Crystal; Space group; System; Functional; Remark; Result
hexagonal AgZn₃; P6̄m2; wavelength: 633, thickness: 10; r²SCAN; -; "lowest principal plasma energy 8.18 eV; principal plasma energy ratio ħω_p,mid/ħω_p,max 0.98; reflectivity at 633 nm 73 %; −ε1/ε2 at 633 nm 0.62; lightness L* 89; redness (a*) 0.00"
monoclinic BiScIn₂S₆; P2₁/m; no spin; r²SCAN+rVV10; -; "crystal density 5.16 g/cc; cohesive energy (E_coh) 4.06 eV/atom"
tetragonal HoNiSb₂; P4/nmm; -; r²SCAN; -; ΔHf -0.74 eV/atom
monoclinic ordered InSe₀.₇₅S₀.₂₅; Cm; temperature: 900, bands: hse06, carriers: electrons, doping: 19; strained cells' stresses (r²SCAN+rVV10); -; AMSET input longitudinal modulus 49 GPa
Sr2ScGaO5; Ima2; -; DD-RSH-CAM with spin-orbit coupling; -; calculated bandgap energy 6.00 eV
orthorhombic Dy₃AlS₆; Cmc2₁; -; HSE06+D3; 4f levels left out; calculated bandgap energy 3.05 eV
GdCo3Ga2; P6/mmm; -; r²SCAN; -; "crystal density 8.76 g/cc; E_hull (compound itself excluded from the hull) 81 meV/atom; cohesive energy (E_coh) 4.27 eV/atom; DOS at EF 0.66 per eV per atom"
monoclinic LaSc₃Te₆; P2₁/m; -; HSE06; -; ΔHf -1.52 eV/atom
monoclinic LiPrO₂; P2₁/c; -; HSE06; 4f levels left out; calculated bandgap energy 5.00 eV
olivine FePO4; Pnma; -; r²SCAN+U; -; "phonon mean free path at 50% cumulative lattice thermal conductivity at 300 K (BTE, r2SCAN+U) 41.4 nm; four-phonon contribution to the total scattering rate of heat-carrying phonons at 300 K (BTE, r2SCAN+U) 5.2 %"
CaBi4O9; Cmc21; -; r²SCAN+rVV10; -; ΔHf -1.51 eV/atom
hexagonal Hf₂SnP; P6₃/mmc; (101̄2) facet; r²SCAN; -; surface energy σ 1.40 J/m2
B2 TaMo; -; -; r²SCAN; -; "fully quasi-harmonic mean linear thermal expansivity at T = 300 K computed with r2SCAN 6.0 ppm/K; proportion of the positive part of the thermal expansion coefficient α at 300 K cancelled by phonons with Grüneisen parameter γ < 0, from the r2SCAN functional 0.00 %"
rhombohedral Zr₂Te₃; R3̄; -; Meep, on r²SCAN; -; "dense L/S contrast of the mask 95.6 %; mask's best-focus shift between two pitches 6.5 nm"
tetragonal CaCu₂O₄; I4₁/a; -; HSE06; -; calculated minimum vertical gap between the valence and conduction bands 2.34 eV
orthorhombic TaRu₂; Pnma; (011) facet; r²SCAN+rVV10; -; surface energy σ 3.41 J/m2